Simulation summary

r²SCAN+rVV10+SOC gives Pd5GeP (P4/mmm) a formation energy from the elements of -0.47 eV atom⁻¹. r²SCAN+SOC gives Ti4InC2P (P-6m2) a formation energy from the elements of -0.99 eV atom⁻¹. DFT-HSE06 gives RbCaIrH₆ (F4̄3m) a formation energy from the elements of -0.53 eV atom⁻¹. PBEsol+D3(BJ) predicts that Cs₂Rb₂TeHI (Imm2) has a formation energy from the elements of -1.05 eV atom⁻¹.